{"formula": "monoclinic Ni2PdSe6", "sg": "#12", "xc": "r2SCAN+rVV10", "calculated layer band gap [eV]": 0.34, "calculated layer least direct gap [eV]": 0.48}
{"formula": "hexagonal Ba5Al5Si(10-11)", "sg": "#187", "case": "Ba (out of BaAl) termination above a half layer of Ba and Al3Si", "xc": "r2SCAN meta-GGA", "work function [eV]": 2.05}